crystal, symmetry, system, functional, remark, ⁴⁷Ti quadrupolar coupling constant [MHz]
rutile titanium dioxide, P42/mnm, "Mn substitutional on Ti, charge -1, spin 2, about D2h symmetry, nucleus: Ti with 6 O at 1.89 to 2.00 Å, 2.9 Å from the atom with the most spin, mean of 2 alike", r²SCAN on HSE06 geometries, not checked against measurements, -20.7